Simulation summary

Calculations on an In atom (neighbours O at 2.08, 2.13, 2.21, 2.21 and 2.27 Å; nearest metal Zn at 3.30 Å; 5.21 Å from the defect) at an O vacancy holding two H (charge +1; as H2; the missing O was bonded to 2 In, 1 Ga and 1 Zn; nearest metals Ga at 2.0 Å, Zn at 2.6 Å, In at 2.8 Å, In at 3.1 Å and In at 3.6 Å) in amorphous oxide with a metal composition of In:Ga:Zn = 3:2:1 with HSE06 on r2SCAN geometries (remark: a learned potential made the glass; it may ionize in a larger cell; this form is never the stable one in HSE06) yield a s-projected atomic spin population (PAW sphere) of 0.014 electrons, a p-projected spin density integrated over the atomic PAW sphere of 0.006 electrons and a n_d↑ − n_d↓ in the atom's PAW sphere of 0.001 electrons.

With LAK on r2SCAN geometries, we obtain for a Ga atom (neighbours O at 1.80, 1.82 and 1.86 Å; nearest metal Zn at 2.91 Å; 1.6 Å from the defect) with the most spin in its sphere at an O vacancy (charge +1; the missing O was bonded to 1 In, 1 Ga and 2 Zn; nearest metals Ga at 1.6 Å, In at 2.1 Å, Zn at 2.2 Å, Zn at 2.9 Å and Zn at 2.9 Å) in amorphous oxide with a metal composition of In:Ga:Zn = 5:1:6 (remark: a learned potential made the glass; it may ionize in a larger cell; this form is never the stable one in HSE06) a s-projected atomic spin population (PAW sphere) of 0.041 electrons, a p-projected spin density integrated over the atomic PAW sphere of 0.071 electrons and a n_d↑ − n_d↓ in the atom's PAW sphere of 0.013 electrons.